{"formula": "rhombohedral Mg2SBr2", "sg": "R-3m, no. 166", "xc": "r²SCAN+rVV10", "hole effective mass mh* in the (001) plane [m₀]": 1.6, "hole mass parallel to the c-axis [m₀]": 5.3}
{"formula": "triclinic niobium oxide Nb2O5", "sg": "P-1, no. 2", "xc": "DFT-r2SCAN", "effective hole mass along a direction 4° from the a axis [m₀]": 4.3, "hole effective mass mh* at 8° from the b* axis [m₀]": 20}
{"formula": "NaFe(PO4)F", "sg": "Pbcn", "xc": "r²SCAN+U", "hole mass parallel to the c-axis [m₀]": 19, "hole mass along the a-axis [m₀]": 38}
{"formula": "hexagonal sodium strontium bismuth antimonide Na3Sr3Bi2Sb", "sg": "P-62m, no. 189", "xc": "r²SCAN+rVV10", "hole effective mass mh* in the (001) plane [m₀]": 1.4, "hole mass parallel to the c-axis [m₀]": 0.16}
{"formula": "orthorhombic rubidium nickel antimonide Rb2NiSb2", "sg": "Cmcm, no. 63", "xc": "r²SCAN+rVV10", "hole mass parallel to the c-axis [m₀]": 2.2}
{"formula": "orthorhombic MnBiSe2Br", "sg": "Pnma, no. 62", "xc": "r²SCAN+rVV10", "hole mass along the b-axis [m₀]": 1.4, "hole mass parallel to the c-axis [m₀]": 1.7, "hole mass along the a-axis [m₀]": 2.2}
{"formula": "monoclinic CrLi4SbO6", "sg": "C2, no. 5", "xc": "r²SCAN+U", "hole mass along the b-axis [m₀]": 4.2, "effective hole mass along a direction 4° from the a axis [m₀]": 12, "hole mass 4° off the ab-plane normal [m₀]": 40}
{"formula": "triclinic ScNH3Cl3", "sg": "P-1, no. 2", "xc": "r²SCAN+rVV10", "effective hole mass along a direction 7° from the a axis [m₀]": 0.95, "hole mass 12° off the ab-plane normal [m₀]": 4.5, "effective mass of holes at 15° to the b-axis [m₀]": 11}
{"formula": "monoclinic potassium aluminum sulfide K3AlS3", "sg": "C2/m, no. 12", "xc": "r²SCAN+rVV10", "hole mass along the b-axis [m₀]": 3.1, "mh* (4° from a*) [m₀]": 5.0, "hole effective mass at 4° from the c axis [m₀]": 17}
{"formula": "RaPdO3", "sg": "P63/mmc", "xc": "DFT-r2SCAN", "hole effective mass mh* in the (001) plane [m₀]": 3.6, "hole mass parallel to the c-axis [m₀]": 2.1}
{"formula": "CaHAsO4·2H2O", "sg": "Cc", "xc": "r²SCAN+rVV10", "hole mass 13° off the ab-plane normal [m₀]": 5.2, "effective hole mass along a direction 13° from the a axis [m₀]": 14}
{"formula": "RaSr3Co4O12", "sg": "P1", "xc": "r²SCAN+U", "hole effective mass mh* at 16° from the b* axis [m₀]": 3.8, "hole mass along the a-axis [m₀]": 5.4, "hole mass 16° off the ab-plane normal [m₀]": 10}
{"formula": "triclinic potassium silver manganese bromide KAg2MnBr6", "sg": "P1, no. 1", "xc": "r²SCAN+U+rVV10", "m*h (2° off [110]) [m₀]": 0.73, "m*h (19° off [1−10]) [m₀]": 12, "hole effective mass at 16° from the c axis [m₀]": 38}
{"formula": "RbLi2PaBr8", "sg": "C2/m", "xc": "r²SCAN+rVV10", "hole mass along the b-axis [m₀]": 2.1, "hole mass along the a-axis [m₀]": 2.1}
{"formula": "BaSrAsCl", "sg": "R3m", "xc": "r²SCAN+rVV10", "hole effective mass mh* in the (001) plane [m₀]": 2.5, "hole mass parallel to the c-axis [m₀]": 5.7}
{"formula": "CaCrNpO6", "sg": "C2/c", "xc": "DFT-r2SCAN", "effective hole mass along a direction 24° from the a axis [m₀]": 2.9, "hole mass along the b-axis [m₀]": 3.1, "m*h (3° off [101]) [m₀]": 4.8}
{"formula": "triclinic TiZrCa2Ge2O10", "sg": "P-1, no. 2", "xc": "DFT-r2SCAN", "hole mass 9° off the ab-plane normal [m₀]": 1.6, "m*h (14° off [110]) [m₀]": 3.5, "m*h (10° off [1−10]) [m₀]": 7.0}
{"formula": "C18H17IO3", "sg": "P21", "xc": "r²SCAN+rVV10", "hole mass along the b-axis [m₀]": 1.5, "hole mass parallel to the c-axis [m₀]": 31}
{"formula": "rhombohedral CeNF", "sg": "R-3m, no. 166", "xc": "DFT-r2SCAN", "hole effective mass mh* in the (001) plane [m₀]": 1.0}
{"formula": "orthorhombic C5H7CdCl2NO2", "sg": "P2_12_12_1, no. 19", "xc": "r²SCAN+rVV10", "hole mass along the b-axis [m₀]": 0.78, "hole mass along the a-axis [m₀]": 34}
{"formula": "orthorhombic cesium nickel iron fluoride CsNiFeF6", "sg": "Imma, no. 74", "xc": "r²SCAN+U", "hole mass along the a-axis [m₀]": 1.1, "hole mass along the b-axis [m₀]": 19, "hole mass parallel to the c-axis [m₀]": 48}
{"formula": "monoclinic cesium potassium gold fluoride CsKAuF6", "sg": "Cm, no. 8", "xc": "DFT-r2SCAN", "hole mass along the b-axis [m₀]": 37}
{"formula": "orthorhombic copper niobium sulfide CuNbS3", "sg": "Pnma, no. 62", "xc": "DFT-r2SCAN", "hole mass along the a-axis [m₀]": 0.61, "hole mass along the b-axis [m₀]": 1.2, "hole mass parallel to the c-axis [m₀]": 6.1}
{"formula": "monoclinic thallium magnesium iron chloride TlMgFeCl5", "sg": "C2/c, no. 15", "xc": "r²SCAN+U+rVV10", "[101] hole mass [m₀]": 5.1, "m*h (5° off [10−1]) [m₀]": 17}